Task: estimate the RPBE ΔSCF on r2SCAN+rVV10 geometries result for a surface Mo atom (bonded to 2 O and 10 Mo, and to N of the adsorbate; 1.1 Å below the adsorbate-free surface's top heavy atom) beside reacted imidazole (split into C3H3N2 (on Mo) and H (on Mo)) on p(2×1)-O/Mo(110) (0.5 ML, threefold hollow) (θ = 0.89 nm⁻²) (remark: its lab check passed, but had no case like this; other products may be lower).
Answer: binding energy of the Mo 3d5/2 photoemission line (zero at the Fermi level, calibrated using one measured line) 228.34 eV and EB(Mo 3d5/2) − EB(substrate Mo 3d5/2) 0.45 eV

Q: What does r2SCAN ΔSCF on r2SCAN+rVV10 geometries give for a Mo atom (in ClMoO2; bonded to 2 O and Cl, and to 2 N of the surface) of reacted MoO2Cl2 (split into ClMoO2 (on Al and N) and Cl (on Al)) on bare AlN(10-10) (coverage 1.08 per nm²) (remark: its lab check passed, but had no case like this; its calibration, in a metal, may not carry over; other products may be lower; less sure, as electrons probably drifted into a level that the hole pulls down; functionals disagree widely; less sure for a transition metal in a compound)?
A: The Mo 3d5/2 XPS binding energy referred to the vacuum level of the surface before adsorption and calibrated to a single measured peak is 236.26 eV.

Task: estimate the HSE06 ΔSCF on r2SCAN+rVV10 geometries result for a Mo atom (in Cl2MoO; bonded to O and 2 Cl, and to Si of the surface) of reacted MoOCl4 (split into Cl2MoO (on Si) and 2 × Cl (on Si)) on bare Si(100) in the p(2×2) buckled-dimer reconstruction (θ = 0.85 nm⁻²) (remark: its lab check passed, but had no case like this; its calibration, in a metal, may not carry over; other products may be lower; less sure, as electrons probably drifted into a level that the hole pulls down; less sure for a transition metal in a compound).
Answer: Mo 3d5/2 XPS binding energy referred to the vacuum level of the surface before adsorption and calibrated to a single measured peak 234.68 eV

Task: estimate the HSE06 ΔSCF on r2SCAN+rVV10 geometries result for a Mo atom (in C4H13MoN2; bonded to H and 2 N, and to O of the surface) of the adsorbed product of the step O-Mo(NMe2)3* → O-MoH(NMe2)2* + MeN=CH2 (earlier: Mo(NMe2)4 binds at O-H and loses NMe2 as HNMe2) on α-cristobalite SiO2(101) with 4.9 single silanols per nm² (coverage 0.61 per nm²) (remark: its lab check passed, but had no case like this; not fully relaxed in its magnetic state; its calibration, in a metal, may not carry over; the product may have lower forms; less sure for a transition metal in a compound).
Answer: Mo 3d5/2 XPS binding energy referred to the vacuum level of the surface before adsorption and calibrated to a single measured peak 235.46 eV